Calculated properties

ωB97X-D3(BJ) run on gaseous B(iPr)3, name: triisopropylborane finished: B-C distance (center to ligand) = 1.586 Å, C-B-C angle = 120 degrees
ωB97X-D3(BJ) run on reactant complex of the gas-phase ligand exchange PtH(CH3)2Cp + BH3 → PtH2(CH3)Cp + BH2CH3, S = 0 finished: B-C distance (bond that the reaction forms) = 3.16 Å, B-C Mayer bond order (bond that the reaction forms) = 0.00